First-principles data

compound, system, theory, remark, result
amorphous HfO2 with 6.7 OH/nm², "reaction Hf(NMe2)4 → HfC8H24N4(H)* (in which the surface's O-H bond parts, with what it took from the surface in brackets; Hf(NMe2)4 = tetrakis(dimethylamido)hafnium) at a full inhibitor layer of (dimethylamino)dimethyl(3,3,3-trifluoropropyl)silane (bound by SiMe2(C2H4CF3)(NMe2) + H* → SiC5H10F3* + C2H7N; 1.7 per nm²), 1.19 nm² cell", rev-vdW-DF2//r2SCAN+rVV10, "not checked against measurements; a product has no bond to the surface, and might desorb; one patch of a glass that a learned potential made", reaction energy (from the separated reactants to the adsorbed products) -0.14 eV
bare copper(111), "Si2Cl6 adsorbed on a full inhibitor layer of aniline (bound by aniline → C6H6N* + ½ H2; 5.4 per nm²), less one molecule per cell,, 1.48 nm² cell, gas at 10 Pa", transition-state theory on optB88-vdW//r2SCAN+rVV10, not checked against measurements; with estimated vibrations, "log10 of the equilibrium fractional coverage by the intact molecule, ignoring reactions (400 °C) -10.0"
pristine TiN(100), "MoO2Cl2 adsorbed on a full inhibitor layer of methanethiol (bound by MeSH → CH3S* + ½ H2; 6.2 per nm²), less one molecule per cell,, 1.78 nm² cell", r2SCAN+rVV10, -, shortest distance from the molecule's Mo to an inhibitor's S 2.42 Å; shortest distance from the molecule's O to the surface's Ti 1.77 Å; height of the precursor's Mo above the undisturbed layer's top heavy atom -0.1 Å; net Bader charge of the adsorbed molecule -1.39 e
0.50 ML O/W(110) in the (2×1) phase (3-fold hollow sites), "tetrakis(dimethylamido)hafnium adsorbed on a full inhibitor layer of butanethiol (bound by BuSH → C4H9S* + ½ H2; 5.3 per nm²), 1.70 nm² cell", r2SCAN+rVV10, not checked against measurements, molecular adsorption energy (negative if bound) -0.65 eV